Calculated properties

crystal	space group	case	theory	remark	result
reaction Ru(EtCp)2* + O* → Ru(EtCp)* + cyclo[C(CH2CH3)(O)CHCHCHCH]* on Ru(10-15)	-	-	rev-vdW-DF2	this method missed its lab check; a much lower path may exist; only an estimate, as no saddle converged	activation energy E<sub>a</sub> (reference: reactants adsorbed separately) 1.53 eV
amorphous In2O3	-	O atom (of a hydroxyl; neighbours In at 2.18 Å (which has 5 O), In at 2.20 Å (6 O), In at 2.25 Å (5 O); H at 0.972 Å; 0.97 Å from the defect) at interstitial H (charge +1; as a hydroxyl; nearest metals In at 2.6 Å, In at 2.6 Å, In at 2.7 Å, In at 3.1 Å and In at 3.3 Å)	LAK with a full core hole on r²SCAN geometries	such values missed their lab check; a learned potential made the glass	chemical shift of the O K absorption edge onset vs. the same atom with the defect absent 2.30 eV; defect-induced shift of the same atom's O K-edge absorption centroid 1.04 eV
non-crystalline In–Ga–Zn oxide with [In]:[Ga]:[Zn] = 10:1:1	-	O atom (bonded to 2 In, 1 Ga and 1 Zn; to 2 In and 1 Ga without the defect; 3.60 Å from the defect) at interstitial H (charge +1; as a hydroxyl; nearest metals Zn at 2.4 Å, In at 2.6 Å, Ga at 2.6 Å, In at 2.7 Å and In at 2.8 Å)	r²SCAN	such values missed their lab check; a learned potential made the glass; the sign means little, as η is near 1	C_Q (e²qQ/h) of ¹⁷O 3.55 MHz; quadrupolar asymmetry 0.96
Cu<sub>2</sub>O(100) with 5.6×10¹⁴ cm⁻² bridging OH (copper native oxide model)	-	reaction O-H* + HfCl4 → O-HfCl3* + HCl, A = 1.43 nm² per cell	rev-vdW-DF2//r²SCAN+rVV10	not checked against measurements	energy change of reaction from isolated reactants to adsorbed products -0.54 eV; ΔE, separated reactants → separated products -0.58 eV; energy of desorption of the volatile product -0.05 eV
reaction RuF₅* + AlH₃* → AlH₃F* + RuF₄* on the Al-terminated RuAl(100) surface	-	-	r²SCAN+rVV10//rev-vdW-DF2	this method puts whole depositions too far uphill	reaction energy with each species adsorbed separately -2.52 eV
SiO2 on the polar faces of GaN	-	O atom (bonded to 2 Si at 1.63 to 1.65 Å with an angle of 140°; 3.2 Å from the defect's centre; 2.3 Å into the amorphous SiO2 from the interface at the Ga face (0001) of GaN) at an O vacancy (charge 0; 4.4 Å into the amorphous SiO2 from the interface at the Ga face (0001) of GaN) in a stack	HSE06 ΔSCF	atoms' shifts narrowly missed their lab check; one small model of the interface	O 1s core-level shift relative to the same atom in the defect-free structure 0.01 eV
one Li atom on suspended monolayer 1H-MoS<sub>2</sub> where the two S atoms of one column are both exchanged for O	-	-	rev-vdW-DF2 on r²SCAN+rVV10 geometries	the same calculation in r2SCAN+rVV10 missed its lab check	E<sub>bind</sub> at the most favourable binding site, free-atom reference, positive when bound 2.18 eV; E<sub>TS</sub> − E<sub>free</sub> atom for penetration through the sheet 3.36 eV; relative energy of the deepest site (zero: adatom on pristine sheet) -0.45 eV; transition-state energy of through-layer migration, adatom on the pristine layer as reference 5.09 eV
gas-phase dissociative electron attachment e⁻ + GeHEt → GeH⁻ + C2H5	-	-	PBE0-D3(BJ)//ωB97X-D3(BJ)	not checked against measurements	thermochemical threshold at 0 K 1.24 eV
SiClF<sub>3</sub> on the silicon-terminated PtSi(011) surface, Miller index referred to axes b < a < c	-	-	RPBE//rev-vdW-DF2	the same calculation in rev-vdW-DF2 missed its lab check	adsorption energy (negative values indicate binding) 0.14 eV; E<sub>f</sub> (vs. HF(g), SiH<sub>4</sub>(g), HCl(g), H<sub>2</sub>(g)) -4.02 eV
the third transition state in the aqueous cleavage of the Si-O bond of Si(OSiH3)3-OH (a cluster model of SiO2) by F⁻ with NH4⁺	-	3 further explicit waters, etchant at 1 mol/L, its parts already together, associative path; at this point: Si-O breaks	ωB97M-V/SMD//B3LYP-D4	-	Si–O(leaving group) Wiberg bond index 0.21; partial charge on the central Si from IAO population analysis 1.95 e; IAO partial charge of the leaving oxygen atom -0.73 e
CuAu-ordered GaAlAs<sub>2</sub>	-	titanium atom occupying an aluminum lattice site, alloy with ordered site occupancies	DD-RSH-CAM	-	nearest-neighbor Ti-As distance (charge state +1) 2.46 Å; magnitude of the Ti displacement from its lattice site for defect charge +1 0.02 Å; nearest-neighbor Ti-As distance (charge state 0) 2.52 Å; magnitude of the Ti displacement from its lattice site for defect charge 0 0.02 Å; nearest-neighbor Ti-As distance (charge state -1) 2.56 Å; magnitude of the Ti displacement from its lattice site for defect charge -1 0.01 Å
bare cubic TaN(100), distorted	-	surface Ta atom (bonded to 4 N, and to N of the adsorbate; 0.6 Å below the adsorbate-free surface's top heavy atom) beside reacted trisilylamine (split into SiH2 (on N and Ta), 3 × H (on Ta) and H4NSi2 (on N and Ta)), coverage 0.65 per nm²	PBEsol ΔSCF on r²SCAN+rVV10 geometries	its lab check passed, but had no case like this; the thin slab distorts; the surface is metastable, as it has a lower form; the slab is probably too thin, so it may be 0.4 eV off; other products may be lower	Ta 4f7/2 chemical shift referenced to the substrate's own Ta 4f7/2 line -0.45 eV
one Na atom on free-standing pristine monolayer GaSe	-	-	rev-vdW-DF2 on r²SCAN+rVV10 geometries	the same calculation in r2SCAN+rVV10 missed its lab check; may not be converged	E<sub>bind</sub> at the most favourable binding site, free-atom reference, positive when bound 0.83 eV; E<sub>TS</sub> − E<sub>free</sub> atom for penetration through the sheet 0.95 eV
N diffusing outward at the Mo(110) surface	-	weakest-bound N_ads of 6 per cell (10.7 atoms nm⁻²), starting 2.15–4.3 Å below the surface and ending in the first 2.15 Å below it, both at minimum-energy sites, coadsorbates staying on the surface	RPBE + harmonic transition-state theory on rescaled rev-vdW-DF2 geometries and vibrations	not checked against measurements; a whole plane shifted sideways, so it may depend on the slab's size	decimal logarithm of the rate constant k in reciprocal seconds at 200 °C 3.1; decimal logarithm of the rate constant k in reciprocal seconds at 300 °C 4.8; decimal logarithm of the rate constant k in reciprocal seconds at 400 °C 6.1
free-standing (111) slab of polar orthorhombic (Pca21) HfO<sub>2</sub> with 3 cation layers	-	polar c axis, coverage of 4 H<sub>2</sub>O per 45 Å² on each face	r²SCAN+rVV10	not checked against measurements; some molecules are loosely bound and turn easily; sensitive to the arrangement of H; the k-mesh can miss a band edge	surface ionization energy at the positive end of the polarization 5.18 eV; E<sub>vac</sub> − E<sub>VBM</sub> at the negative polar surface 7.64 eV; P+ surface electron affinity 0.93 eV; E<sub>vac</sub> − E<sub>CBM</sub> at the negative polar face 3.39 eV; calculated band gap (counting any surface states) 4.25 eV
diamond-cubic Ge	-	-	r²SCAN + 3- and 4-phonon and isotope scattering	not checked against measurements	average scattering rate τ⁻¹ of 0.5 THz phonons at room temperature 0.68 ns⁻¹; average scattering rate τ⁻¹ of 1 THz phonons at room temperature 3.2 ns⁻¹; average scattering rate τ⁻¹ of 1.5 THz phonons at room temperature 8.9 ns⁻¹; average scattering rate τ⁻¹ of 2 THz phonons at room temperature 20 ns⁻¹; average scattering rate τ⁻¹ of 3 THz phonons at room temperature 58 ns⁻¹; average scattering rate τ⁻¹ of 4 THz phonons at room temperature 54 ns⁻¹
nitrogen substituting for oxygen in amorphous indium gallium oxide with In:Ga = 1:1	-	at the oxygen site bound to gallium at 1.98 and 2.04 Å and to indium at 2.16 and 2.54 Å prior to defect formation	r²SCAN	a learned potential made the glass; not checked against measurements, and a related check on crystals missed; a single hole may be bound too weakly; one site in one model	E<sub>c</sub> − ε(+/0) 0.37 eV; E<sub>c</sub> − ε(0/-) 0.89 eV; ε(+/0) − E<sub>v</sub> 1.16 eV; ε(0/-) − E<sub>v</sub> 0.65 eV
electron-impact fragmentation of CrO(OH) gas into the cation Cr(OH)⁺ and the atomic anion O⁻	-	-	r²SCAN-D4//ωB97X-D3(BJ)	not checked against measurements	thermochemical threshold at 0 K 11.97 eV
amorphous InGaZnO4	-	In atom (with a share of the trapped electrons; neighbours O at 2.10, 2.12 and 2.15 Å; nearest metal Ga at 3.12 Å; 1.69 Å from the defect) at an O vacancy (charge 0; the missing O was bonded to 3 In and 1 Ga; nearest metals In at 1.7 Å, In at 2.2 Å, Ga at 2.2 Å, In at 2.3 Å and Ga at 3.5 Å)	LAK ΔSCF on r²SCAN geometries	not checked against measurements; a learned potential made the glass; it may ionize in a larger cell	In 3d BE shift vs. mean In BE of the defect-free film -0.79 eV
HfO<sub>2</sub> in the tetragonal P42/nmc structure with Ni replacing 6.25% of the cations, charge-balanced by vacancies on 3.12% of the O sites	-	stress-free, Hf<sub>30</sub>Ni<sub>2</sub>O<sub>62</sub> SQS supercell, one configuration	r²SCAN+rVV10	not checked against measurements; the tetragonal cell is distorted, and is tetragonal only on average	K<sub>VRH</sub> 189 GPa; VRH shear modulus 79 GPa
diamond cubic Si	Fd-3m	zirconium interstitial defect, total magnetic moment 3 μB for q = +1 and 2 μB for q = 0	HISS	the spin is unsure; such barriers missed their lab check, and real ones can be far lower	ΔE<sub>b</sub> for e⁻ capture (Marcus), initial charge state +1 0.17 eV
dissociation of OsO<sub>3</sub>F⁻ into OsO<sub>3</sub> and F⁻ in the gas phase	-	-	ωB97M-V//ωB97X-D3(BJ)	not checked against measurements	reaction energy for dissociation at 0 K 2.49 eV
nitrogen substituting for oxygen in amorphous indium zinc oxide with In:Zn = 1:3	-	in place of an O atom that was bonded to Zn at 1.99 and 2.02 Å and In at 2.13 and 2.30 Å, Fermi level at the bottom of the conduction band, with 1/2 N<sub>2</sub> and 1/2 O<sub>2</sub> as references	HISS	a learned potential made the glass; not checked against measurements, and a related check on crystals missed; one site in one model	E<sub>f</sub> (q = +1) 6.63 eV; E<sub>f</sub> (q = -1) 3.51 eV
Sc in place of Ga paired with O in place of N at the 180° domain wall on (21-30) in wurtzite GaN	-	an IDB* with a kink every 2½ cells, whose step moves those kinks, charge +1, defect at (0.333, 0.667, 0) and (0.333, 0.667, -0.5) of the non-polar parent's cell, one defect per 87 Å² of wall	PBEsol on r²SCAN+rVV10 geometries	not checked against measurements	DW migration barrier, defect-free, same wall area 1.095 eV